DFT results

r2SCAN on HSE06 geometries run on Si, C_Si-Cr_i pair, charge 0, spin 2, about Cs symmetry, nucleus: Si with 3 Si at 2.31 to 2.36 Å and 1 Cr at 2.39 Å, 2.39 Å from the atom with the most spin (remark: the isotropic part lacks core polarization) finished: isotropic ²⁹Si hyperfine coupling a = 35.2 MHz, axial ²⁹Si hyperfine coupling b (A∥ = a + 2b) = 3.72 MHz